bare W(100), one impact of a neutral 15 eV He atom, incident along the normal, on a line that passes 1.36 Å from W at the top and 1.23 Å from W 1.5 Å below the top, slab at 0 K, at the moment of the greatest force on the projectile / PBEsol on r²SCAN geometries (remark: not checked against measurements; one trajectory, not a mean) / potential energy V (zero for the slab at rest with the projectile far away) 10.92 eV
initially bare Cu(111), after adding 9.1 Cl per nm², one impact of a neutral 50 eV Ar atom, incident along the normal, aimed at a point 0.1 Å from the middle of the widest gap between the top atoms, on a line that passes 0.09 Å from Cu 0.5 Å below the top and 1.39 Å from Cu 2.5 Å below the top, slab at 0 K, at the moment of the greatest force on the projectile / r²SCAN+rVV10 on r²SCAN geometries (remark: not checked against measurements; the pseudopotentials make the closest collision's repulsion too high; one trajectory, not a mean) / potential energy V (zero for the slab at rest with the projectile far away) 32.01 eV
bare Si(100), with buckled dimers (p(2×2)), one impact of a neutral 12 eV H atom, incident along the normal, aimed at a point 0.1 Å from the middle of the widest gap between the top atoms, on a line that passes 2.00 Å from Si 1.4 Å below the top and 0.10 Å from Si 2.7 Å below the top, slab at 0 K, at the moment of the greatest force on the projectile / PBEsol on r²SCAN geometries (remark: not checked against measurements; one trajectory, not a mean) / potential energy V (zero for the slab at rest with the projectile far away) 11.02 eV
clean Pt(111) surface, one impact of a neutral 14.3 eV Xe atom, 45° off-normal incidence, aimed along a line 1.37 Å from one top-layer Pt atom and 0.74 Å from another, substrate temperature 0 K, at the instant of maximum force on the projectile / r2SCAN (remark: not checked against measurements; one trajectory, not a mean) / potential energy V (zero for the slab at rest with the projectile far away) 5.10 eV